Simulation summary

formula, space group, theory, largest screened d-shell local moment in the paramagnetic phase [Bohr magnetons], maximum equal-time d-shell moment [Bohr magnetons], m*/m_band
rhombohedral RuNaS3, R-3, PBEsol+DMFT, 0.100, 1.535, 1.090
tetragonal Sn4Nb, I-42m, PBEsol+DMFT, 0.145, 1.768, 1.056